According to vdW-DF2, WCl5 on clean Ni(111) (molecular adsorption, coverage 1.20 nm⁻²) has a shortest W-Ni bond length between adsorbate and surface of 2.44 angstrom.